{"compound": "(110)-oriented MgAg8Sn2 surface", "space_group": "#12", "system": "11.8 Å thick layer", "method": "BEEF-vdW", "electronic density of states near the Fermi level (within about 0.2 eV) [states/eV per atom]": 0.351}
{"compound": "CoNi2Cu5", "space_group": "#160", "method": "r2SCAN+rVV10", "electronic density of states near the Fermi level (within about 0.2 eV) [states/eV per atom]": 0.568, "spin polarization ratio near the Fermi energy [%]": -43.40, "largest local spin magnetic moment μ_spin [Bohr magnetons]": 1.986}
{"compound": "(11-20)-oriented CaMgAu4In2 surface", "space_group": "#166", "system": "9.5 Å thick layer", "method": "HSE06", "electronic density of states near the Fermi level (within about 0.2 eV) [states/eV per atom]": 0.294}
{"compound": "Sc3FeIn3Ge2", "space_group": "#189", "method": "LDA", "electronic density of states near the Fermi level (within about 0.2 eV) [states/eV per atom]": 0.428}
{"compound": "HfNb2VN4", "space_group": "P3m1", "system": "(11-20) surface, 4.4 Å film", "method": "PBEsol", "electronic density of states near the Fermi level (within about 0.2 eV) [states/eV per atom]": 0.742}
{"compound": "(10-10)-oriented Zr2Co3Al surface", "space_group": "#194", "system": "4.4 Å thick layer", "method": "r2SCAN", "electronic density of states near the Fermi level (within about 0.2 eV) [states/eV per atom]": 0.909, "spin polarization ratio near the Fermi energy [%]": -20.75, "largest local spin magnetic moment μ_spin [Bohr magnetons]": 1.897}
{"compound": "(101)-oriented GdFe2B2 surface", "space_group": "#139", "system": "6.7 Å thick layer", "method": "HSE06", "electronic density of states near the Fermi level (within about 0.2 eV) [states/eV per atom]": 0.161, "spin polarization ratio near the Fermi energy [%]": 89.41, "largest local spin magnetic moment μ_spin [Bohr magnetons]": 6.950}
{"compound": "(101)-oriented La5Cu4Zn surface", "space_group": "#123", "system": "3.5 Å thick layer", "method": "r2SCAN", "electronic density of states near the Fermi level (within about 0.2 eV) [states/eV per atom]": 1.179}
{"compound": "(100)-oriented CaPt2GaSi surface", "space_group": "#129", "system": "4.1 Å thick layer", "method": "r2SCAN+D3(BJ)-ATM", "remark": "doubtful", "electronic density of states near the Fermi level (within about 0.2 eV) [states/eV per atom]": 0.493}
{"compound": "(110)-oriented MgSc5Ir4 surface", "space_group": "#123", "system": "6.6 Å thick layer", "method": "HSE06", "electronic density of states near the Fermi level (within about 0.2 eV) [states/eV per atom]": 0.519}
{"compound": "Pt3Ni", "space_group": "#139", "method": "HSE06", "remark": "doubtful: the cells may be in different spin or electronic states, so their differences needn't come from the stated change", "electronic density of states near the Fermi level (within about 0.2 eV) [states/eV per atom]": 0.509, "spin polarization ratio near the Fermi energy [%]": -35.79, "largest local spin magnetic moment μ_spin [Bohr magnetons]": 1.045}
{"compound": "(100)-oriented RhPt2Zn surface", "space_group": "#139", "system": "3.8 Å thick layer", "method": "r2SCAN", "electronic density of states near the Fermi level (within about 0.2 eV) [states/eV per atom]": 0.987, "spin polarization ratio near the Fermi energy [%]": -24.23, "largest local spin magnetic moment μ_spin [Bohr magnetons]": 0.475}
{"compound": "ScTe2", "space_group": "#71", "method": "HISS", "electronic density of states near the Fermi level (within about 0.2 eV) [states/eV per atom]": 0.249}
{"compound": "(0001)-oriented K4PdAs2 surface", "space_group": "#166", "system": "9.2 Å thick layer", "method": "BLYP", "electronic density of states near the Fermi level (within about 0.2 eV) [states/eV per atom]": 0.786}
{"compound": "(100)-oriented D023 MgAg3 surface", "system": "8.1 Å thick layer", "method": "HSE06", "electronic density of states near the Fermi level (within about 0.2 eV) [states/eV per atom]": 0.233}
{"compound": "(110)-oriented NbCo2Cu surface", "space_group": "#225", "system": "8.2 Å thick layer", "method": "vdW-DF2", "electronic density of states near the Fermi level (within about 0.2 eV) [states/eV per atom]": 0.767}
{"compound": "(110)-oriented V3Mo2Rh surface", "space_group": "#123", "system": "6.4 Å thick layer", "method": "HSE06", "electronic density of states near the Fermi level (within about 0.2 eV) [states/eV per atom]": 0.712}
{"compound": "Ca2Au2Cu", "space_group": "#71", "method": "AM05", "remark": "doubtful: it relaxed to a cell whose proportions differ from the given one's by over 8%", "electronic density of states near the Fermi level (within about 0.2 eV) [states/eV per atom]": 0.413}
{"compound": "(010)-oriented Y5CS5 surface", "space_group": "#12", "system": "8.1 Å thick layer", "method": "HISS", "electronic density of states near the Fermi level (within about 0.2 eV) [states/eV per atom]": 0.280}
{"compound": "TiCu2", "system": "(10-10)-oriented film, ca. 7 Å thick, outermost copper exchanged for silver", "method": "PBEsol", "electronic density of states near the Fermi level (within about 0.2 eV) [states/eV per atom]": 0.990}
{"compound": "TaTi2O6", "space_group": "#162", "method": "PBEsol+SOC", "electronic density of states near the Fermi level (within about 0.2 eV) [states/eV per atom]": 0.614, "largest local spin magnetic moment μ_spin [Bohr magnetons]": 0.227, "magnitude of the largest atomic orbital magnetic moment [Bohr magnetons]": 0.019}
{"compound": "Sc3Ru3Ge2Si", "space_group": "P-62m", "method": "WC", "electronic density of states near the Fermi level (within about 0.2 eV) [states/eV per atom]": 0.304}
{"compound": "(110)-oriented TiW2Mn surface", "space_group": "#216", "system": "10.8 Å thick layer", "method": "r2SCAN", "electronic density of states near the Fermi level (within about 0.2 eV) [states/eV per atom]": 0.751, "spin polarization ratio near the Fermi energy [%]": -16.26, "largest local spin magnetic moment μ_spin [Bohr magnetons]": 3.660}
{"compound": "Ti2MoAl3", "system": "(100)-oriented film, with a thickness of about 8 Å, orientation given in the ordered crystal's own axes", "method": "TM", "electronic density of states near the Fermi level (within about 0.2 eV) [states/eV per atom]": 0.588}
{"compound": "Y5Ru4Ni", "space_group": "#123", "method": "r2SCAN+rVV10", "electronic density of states near the Fermi level (within about 0.2 eV) [states/eV per atom]": 0.482}
{"compound": "PdAgZn2", "space_group": "#225", "method": "LDA", "electronic density of states near the Fermi level (within about 0.2 eV) [states/eV per atom]": 0.308, "⟨v_F⟩ [10⁵ m/s]": 11.53}
{"compound": "(11-20)-oriented SrPdSb surface", "space_group": "#187", "system": "11.3 Å thick layer", "method": "HSE06", "electronic density of states near the Fermi level (within about 0.2 eV) [states/eV per atom]": 0.454}
{"compound": "AgAuCuSn", "system": "(010) film, about 9 Å thick (on the ordered crystal's own axes)", "method": "r2SCAN", "electronic density of states near the Fermi level (within about 0.2 eV) [states/eV per atom]": 0.303}
{"compound": "(100)-oriented RuGeSi surface", "space_group": "#129", "system": "10.2 Å thick layer", "method": "HSE06", "electronic density of states near the Fermi level (within about 0.2 eV) [states/eV per atom]": 0.265}
{"compound": "Mo2Pd3", "space_group": "I4/mmm", "system": "(101) surface, 8.1 Å film", "method": "r2SCAN", "electronic density of states near the Fermi level (within about 0.2 eV) [states/eV per atom]": 0.981}
{"compound": "SbVS4", "space_group": "#12", "method": "rVV10", "electronic density of states near the Fermi level (within about 0.2 eV) [states/eV per atom]": 0.483, "spin polarization ratio near the Fermi energy [%]": 42.06, "largest local spin magnetic moment μ_spin [Bohr magnetons]": 0.368}
{"compound": "(10-10)-oriented La6RhSn2 surface", "space_group": "#189", "system": "14.7 Å thick layer", "method": "r2SCAN", "electronic density of states near the Fermi level (within about 0.2 eV) [states/eV per atom]": 1.056}